DFT results

Within r2SCAN+rVV10, Ba2PtSr [Cmmm, no. 65] is found to have an exfoliation energy of 29.3 meV/Å², an exfoliation energy of 201 meV/atom, an exfoliation energy from a better stacking of 35.6 meV/Å², a layer states at Fermi level of 1.06 per eV per atom and a layer work function of 2.23 eV.

F6InIr [C2/m, no. 12] was studied in r2SCAN+rVV10, where its exfoliation energy equals 21.5 meV/Å², its exfoliation energy equals 70 meV/atom and its layer ionisation energy equals 6.72 eV.

Cl6CoHgK [C2, no. 5] was studied in r2SCAN+U+rVV10, where its exfoliation energy equals 11.3 meV/Å², its exfoliation energy equals 43 meV/atom and its layer step in vacuum level equals 0.36 eV.

C8H10FeO4 [P-1] was studied in r2SCAN+rVV10, where its exfoliation energy equals 9.7 meV/Å², its exfoliation energy equals 7 meV/atom, its layer ionisation energy equals 3.24 eV and its layer electron affinity equals 2.56 eV.

Within r2SCAN+rVV10, Se3Sn2 [R-3m, no. 166] is found to have an exfoliation energy of 19.9 meV/Å², an exfoliation energy of 55 meV/atom, an exfoliation energy from a better stacking of 20.6 meV/Å², a layer states at Fermi level of 0.33 per eV per atom and a layer work function of 5.08 eV.

Within r2SCAN+rVV10, AsGaGeSe [P3m1, no. 156] is found to have an exfoliation energy of 15.9 meV/Å², an exfoliation energy of 49 meV/atom, an exfoliation energy from a better stacking of 16.6 meV/Å² and a layer step in vacuum level of 0.36 eV.

AsBaSc [P4/nmm, no. 129] was studied in r2SCAN+rVV10, where its exfoliation energy equals 41.5 meV/Å², its exfoliation energy equals 131 meV/atom, its layer states at Fermi level equals 0.53 per eV per atom, its layer work function equals 2.74 eV and its layer net moment equals 0.09 μB per formula unit.

AuGaTe2 [Ibam, no. 72] was studied in r2SCAN+rVV10, where its exfoliation energy equals 23.0 meV/Å², its exfoliation energy equals 137 meV/atom, its layer ionisation energy equals 5.43 eV and its layer electron affinity equals 4.12 eV.

LiVI4 [P-1] was studied in r2SCAN+U+rVV10, where its exfoliation energy equals 13.7 meV/Å², its exfoliation energy equals 66 meV/atom and its layer ionisation energy equals 6.23 eV.

Within r2SCAN+rVV10, CrSbSe4 [C2/m, no. 12] is found to have an exfoliation energy of 19.1 meV/Å², an exfoliation energy of 77 meV/atom, an exfoliation energy from a better stacking of 19.5 meV/Å², a layer states at Fermi level of 0.23 per eV per atom and a layer work function of 6.02 eV.

Within r2SCAN+rVV10, Ag3Br8Pu [R-3m, no. 166] is found to have an exfoliation energy of 13.4 meV/Å², an exfoliation energy of 62 meV/atom, a layer states at Fermi level of 0.52 per eV per atom and a layer work function of 6.60 eV.

Within r2SCAN+rVV10, C26H38CuN4O8 [P1, no. 1] is found to have an exfoliation energy of 19.0 meV/Å², an exfoliation energy of 26 meV/atom, a layer step in vacuum level of 2.26 eV and a layer net moment of 1 μB per formula unit.

Within r2SCAN+rVV10, Cu2Se [C2/m, no. 12] is found to have an exfoliation energy of 25.4 meV/Å², an exfoliation energy of 61 meV/atom, a layer states at Fermi level of 0.16 per eV per atom, a layer band overlap of 0.21 eV and a layer work function of 4.67 eV.

Within r2SCAN+rVV10, BaCuGeSr [R3m, no. 160] is found to have an exfoliation energy of 43.3 meV/Å², an exfoliation energy of 177 meV/atom, an exfoliation energy from a better stacking of 44.1 meV/Å², a layer states at Fermi level of 0.98 per eV per atom and a layer step in vacuum level of 0.07 eV.

Within r2SCAN+rVV10, CuSbTe [C2/m, no. 12] is found to have an exfoliation energy of 21.3 meV/Å², an exfoliation energy of 105 meV/atom, a layer states at Fermi level of 0.10 per eV per atom, a layer band overlap of 0.17 eV and a layer work function of 3.97 eV.

Se2V [P-6m2, no. 187] was studied in r2SCAN+rVV10, where its exfoliation energy equals 21.5 meV/Å², its exfoliation energy equals 69 meV/atom, its layer ionisation energy equals 5.92 eV, its layer electron affinity equals 5.28 eV and its layer net moment equals 1 μB per formula unit.

Within r2SCAN+rVV10, GeSe3Ti [P-1, no. 2] is found to have an exfoliation energy of 19.7 meV/Å², an exfoliation energy of 70 meV/atom, a layer ionisation energy of 5.17 eV and a layer electron affinity of 4.80 eV.

Within r2SCAN+rVV10, Pt2S3Se [C2/m, no. 12] is found to have an exfoliation energy of 18.9 meV/Å², an exfoliation energy of 69 meV/atom and an exfoliation energy from a better stacking of 21.5 meV/Å².

Within r2SCAN+rVV10, FeS [P4/nmm] is found to have an exfoliation energy of 20.5 meV/Å², an exfoliation energy of 75 meV/atom, a layer ionisation energy of 5.23 eV, a layer electron affinity of 4.54 eV and a layer thickness between outermost nuclei of 2.54 Å.

Cl2NbS2 [C2/m, no. 12] was studied in r2SCAN+rVV10, where its exfoliation energy equals 15.2 meV/Å², its exfoliation energy equals 53 meV/atom, its layer ionisation energy equals 5.93 eV, its layer electron affinity equals 3.99 eV and its layer thickness between outermost nuclei equals 4.06 Å.

BaGa2Br6 [R3] was studied in r2SCAN+rVV10, where its exfoliation energy equals 9.8 meV/Å², its exfoliation energy equals 47 meV/atom, its layer ionisation energy equals 7.03 eV and its layer electron affinity equals 3.15 eV.

Te2Ti3 [I4/mmm, no. 139] was studied in r2SCAN+rVV10, where its exfoliation energy equals 26.8 meV/Å², its exfoliation energy equals 66 meV/atom, its layer states at Fermi level equals 0.60 per eV per atom, its layer work function equals 4.13 eV and its layer thickness between outermost nuclei equals 5.66 Å.

Within r2SCAN+U+rVV10, MgV2Cl6 [C2/m] is found to have an exfoliation energy of 12.7 meV/Å², an exfoliation energy of 47 meV/atom, a layer ionisation energy of 6.09 eV and a layer electron affinity of 2.73 eV.

FeSe [P2/c, no. 13] was studied in r2SCAN+rVV10, where its exfoliation energy equals 19.4 meV/Å², its exfoliation energy equals 62 meV/atom, its layer ionisation energy equals 5.05 eV and its layer electron affinity equals 4.97 eV.

Within r2SCAN+rVV10, Ca2RuGa [R3m] is found to have an exfoliation energy of 41.3 meV/Å², an exfoliation energy of 159 meV/atom, a layer states at Fermi level of 0.75 per eV per atom, a layer work function of 2.69 eV and a layer net moment of 0.31 μB per formula unit.

Within r2SCAN+rVV10, MoTe6V2 [C2/m, no. 12] is found to have an exfoliation energy of 22.2 meV/Å², an exfoliation energy of 82 meV/atom and a layer ionisation energy of 4.87 eV.

BaSr3Ni [Pmn21] was studied in r2SCAN+rVV10, where its exfoliation energy equals 45.2 meV/Å², its exfoliation energy equals 275 meV/atom, its layer states at Fermi level equals 0.82 per eV per atom, its layer work function equals 2.48 eV and its layer thickness between outermost nuclei equals 4.98 Å.

CoNiS4 [P2/m, no. 10] was studied in r2SCAN+rVV10, where its exfoliation energy equals 40.7 meV/Å², its exfoliation energy equals 131 meV/atom, its exfoliation energy without relaxing the layer equals 49.6 meV/Å², its layer states at Fermi level equals 0.49 per eV per atom and its layer work function equals 6.20 eV.

FGeO3P [P21/c, no. 14] was studied in r2SCAN+rVV10, where its exfoliation energy equals 17.0 meV/Å², its exfoliation energy equals 39 meV/atom, its layer ionisation energy equals 7.17 eV, its layer electron affinity equals 2.22 eV and its layer thickness between outermost nuclei equals 4.75 Å.

AcITl [P-3m1, no. 164] was studied in r2SCAN+rVV10, where its exfoliation energy equals 11.6 meV/Å², its exfoliation energy equals 39 meV/atom and its layer ionisation energy equals 4.04 eV.

CrTe3 [P21/c, no. 14] was studied in r2SCAN+rVV10, where its exfoliation energy equals 19.9 meV/Å², its exfoliation energy equals 83 meV/atom and its layer ionisation energy equals 5.46 eV.

TlOBr [Pmmn] was studied in r2SCAN+rVV10, where its exfoliation energy equals 14.4 meV/Å², its exfoliation energy equals 38 meV/atom and its layer ionisation energy equals 7.46 eV.